DFT results

When trigonal Zr4AlN5 [P3m1] is calculated with r2SCAN meta-GGA, the E_form is -1.73 eV atom⁻¹.

When trigonal SnAuTh [P3m1] is calculated with r2SCAN meta-GGA, the E_form is -0.73 eV atom⁻¹.

When hexagonal Sn3In2Rh6B2 [P-62m] is calculated with r2SCAN meta-GGA, the E_form is -0.47 eV atom⁻¹.

We ran r2SCAN meta-GGA on orthorhombic SnV3 [Cmcm] and found that its E_form is -0.11 eV atom⁻¹. Measurements on SnV3 (cubic, Pm-3n) find a formation enthalpy of -66.9 kJ/mol (298 K).

We ran r2SCAN meta-GGA on orthorhombic PtTaGe [Pnma] and found that its E_form is -0.44 eV atom⁻¹.

When SrSbSeIF [P4/nmm] is calculated with r2SCAN+rVV10, the E_form is -1.86 eV atom⁻¹.

We ran r2SCAN meta-GGA on tetragonal Cu4CsSe3 [P4/mmm] and found that its E_form is -0.46 eV atom⁻¹.

When rhombohedral Ru2MoTiAs2 [R3m] is calculated with r2SCAN meta-GGA, the E_form is -0.50 eV atom⁻¹.

We ran r2SCAN meta-GGA on BaSb2Te5 [P4/mmm] and found that its E_form is -0.37 eV atom⁻¹.

When tetragonal PbIn4AgNa [P4/mmm] is calculated with r2SCAN meta-GGA, the E_form is -0.10 eV atom⁻¹.

We ran r2SCAN meta-GGA on trigonal PtK2As2S6 [P-3] and found that its E_form is -0.67 eV atom⁻¹.

When Ba3Ge4 [Immm] is calculated with r2SCAN meta-GGA, the E_form is -0.64 eV atom⁻¹.

When orthorhombic aluminum arsenate [Cmmm] is calculated with r2SCAN meta-GGA, the E_form is -2.17 eV atom⁻¹. As measured, AlAsO4 (P3121) has a formation enthalpy of -2.4721 eV/atom (298.15 K).

We ran r2SCAN meta-GGA on LiAsP2O7 [P1] and found that its E_form is -2.08 eV atom⁻¹.

When InTaOF4 [P-1] is calculated with r2SCAN+rVV10, the E_form is -2.98 eV atom⁻¹.

When rhombohedral Ni2H [R3m] is calculated with r2SCAN meta-GGA, the E_form is 0.06 eV atom⁻¹. In the lab, NiH0.5 (alloy) shows a formation enthalpy of -2.2 kJ/mol (298 K, calorimetry).